Calculated properties

- Y2C3N6 (#12), +1.2% biaxial strain in the (001) plane: r2SCAN mean electron mass 0.79 electron masses
- AgInSn (#216): M06-SX density of states within about 0.2 eV of the Fermi level 0.274 states/eV per atom, mean Fermi velocity 10.87 10⁵ m/s
- Ti2CrIr2CuGa2 (#115), P-4m2 order with 100% unlike pairs: BEEF-vdW net moment 0.2 μB per atom
- TaSn2S2Se4 (#12), +2.25% shear strain between [010] and [100]: r2SCAN+D3(BJ) density of states within about 0.2 eV of the Fermi level 0.184 states/eV per atom, energy relative to the unstrained cell 0.802 meV/atom, shear stress 0.468 GPa